PbAl2ZrO6 [#155] / DFT (PBEsol) / theoretical smallest direct gap: 2.887 eV
Mg2HfZrO6 [P4/mmm] / HSE06@PBE / theoretical smallest direct gap: 2.631 eV
B3AlP4 [P-4m2] / HSE06@PBE / theoretical smallest direct gap: 1.325 eV
GeSi3 [#25], pressure: 4 GPa / DFT-LDA / theoretical smallest direct gap: 0.430 eV
indium(II) sulfide [#12] / r2SCAN+rVV10 / theoretical smallest direct gap: 1.779 eV [observed: InS (β, orthorhombic): smallest direct gap 2.58 eV]
cadmium(II) telluride, uniaxial strain ε = +1.2% along [110] / revPBE / theoretical smallest direct gap: 0.737 eV [observed: unstrained CdTe (cubic, F-43m): band gap 1.45 eV]
lithium bismuthate [#148], fixed LiNbO3 cell / r2SCAN0 / theoretical smallest direct gap: 4.199 eV [observed: unstrained LiBiO3 (Pccn): optical gap 1.63 eV (diffuse reflectance)]
HfGeSi2O8 [#156], pressure: 4.5 GPa / HSE06@PBE / theoretical smallest direct gap: 6.132 eV
La2HfN2Se2 [#187], fixed La2HfN2S2 cell / r2SCAN+rVV10 (remark: doubtful: the gap is so narrow that the bands may be crossed or inverted) / theoretical smallest direct gap: 0.115 eV
zinc(II) oxide, uniaxial strain ε = +2% along [0001] / DFT (PBEsol) / theoretical smallest direct gap: 0.599 eV [observed: unstrained ZnO (P63mc): band gap 3.2 eV (300 K)]
zinc(II) selenide, biaxial ε∥ = -2%, (001) plane / DFT (PBEsol) / theoretical smallest direct gap: 1.234 eV [observed: unstrained ZnSe (F-43m): band gap 2.58 eV (298 K, direct)]
aluminium antimonide / GW (G₀W₀@LDA) / theoretical smallest direct gap: 2.094 eV [observed: smallest direct gap 2.22 eV (single crystal, 300 K, p-type, electroreflectance)]
CuAu-I ordered InGaAs2 [P-4m2] / PBE0 / theoretical smallest direct gap: 1.311 eV [observed: Ga0.5In0.5As (alloy, F-43m): band gap 0.72 eV (polycrystal, 300 K, direct, n = 5e16 to 2.5e18 cm-3, photoconductivity)]
Cu3SbS4 [#217], fixed Na3SbS4 cell / LAK / theoretical smallest direct gap: 0.746 eV [observed: unstrained Cu3SbS4 (famatinite, I-42m): band gap 0.74 eV (298 K)]
scandium sesquisulfide [#12], uniaxial strain ε = +1% along [010] / PBE0 / theoretical smallest direct gap: 3.250 eV [observed: unstrained Sc2S3 (Fddd): band gap 2.8 eV]
RbZn2BO3Cl2 [#155] / HSE06@PBE / theoretical smallest direct gap: 6.099 eV